Simulation summary

Crystal & Space group & Case & Functional & Remark & Average high-frequency dielectric constant & Mean long-wavelength refractive index \\
\hline
Li2Lu2Pd2SiGe & P3m1 & periodic 3/3 multilayer & PBEsol & doubtful & 21.03 & 4.586 \\